Calculated properties

compound; symmetry; method; result
barium diselenide (BaSe2); C2/c; r2SCAN+rVV10; formation enthalpy -1.63 eV per atom
Ac2AgCd; Fm-3m; PBEsol; "ωln 6.0 meV; London penetration depth λL in the clean limit 58 nm; intrinsic coherence length ξ0 169 nm; superconducting gap variation over the Fermi surface 76 %; twice the first moment of the Eliashberg function α²F(ω) 40 meV²"
ZrHf3O8; Pm; r2SCAN; magnetization M 0.00 μB/atom
Ar2BiMoF6; Fm-3m; r2SCAN+U; volume per atom 16.7 A^3/atom